| Compound | Space group | System | Functional | Remark | Result |
|---|---|---|---|---|---|
| GeOSr3 | No. 62 | point defect Vac_O | r²SCAN+rVV10 with HSE06 band edges | further charges may be stable | zero-phonon transition energy for hole capture by the q = 0 defect 0.41 eV; lattice relaxation energy for hole capture by the 0 charge state 0.22 eV; mean energy of the phonons coupled to hole capture by a centre of charge 0 23 meV; lower bound on the Huang–Rhys factor S for hole capture in charge state 0 9.4; classical barrier ΔE_b for non-radiative hole capture in the 0 charge state 0.04 eV |
| BiSbTe3 | No. 10 | point defect Te_Sb | r²SCAN+rVV10 with HSE06 band edges | further charges may be stable | (+1/−1) transition level above the valence band 0.40 eV; (+1/−1) transition level below the conduction band 0.23 eV |
| Ba4PtTi2O10 | Cmce | interstitial H | r²SCAN with HSE06 band edges | - | unpaired electron count at charge +1 0.00; unpaired electron count at charge 0 1; unpaired electron count at charge -1 0.00 |
| Zr2Ni7 | C2/m | (010) surface, ending in 2 Ni over 2 Ni and 2 Ni and, on the other side, ending in Zr2Ni over 2 Ni | r²SCAN | - | avg. surface energy γ_s 2.47 J m⁻²; mean tensile surface stress τ (in-plane average) 0.8 N/m |